First-principles data

Within r2SCAN+rVV10, CdSe (space group P6$_{3}$/m) is found to have a phonon cut-off frequency ν$_{max}$ of 228 cm^-1, an ω$_{LO}$,max at Γ of 225 cm^-1, a DOS-weighted average phonon frequency ω$_{av}$ of 118 cm^-1, a T$_{D}$ derived from the average phonon frequency of 227 K, a largest gap in the vibrational density of states (VDOS) of 13 cm^-1 and a ZPE of 22.0 meV/atom. Measurements on CdSe (P63mc) find a Debye temperature of 180 K. Measurements on CdSe (wurtzite, P63mc) find a zone-centre LO phonon of 214 cm⁻¹ (E1, Raman spectroscopy). Within r²SCAN, Nd2RhSi3 (space group P6/mmm, #191) is found to have a phonon cut-off frequency ν$_{max}$ of 434 cm^-1, a DOS-weighted average phonon frequency ω$_{av}$ of 202 cm^-1, a T$_{D}$ derived from the average phonon frequency of 388 K, a largest gap in the vibrational density of states (VDOS) of 33 cm^-1, a ZPE of 37.6 meV/atom and a c$_{V}$(298 K) of 0.285 J/(g K).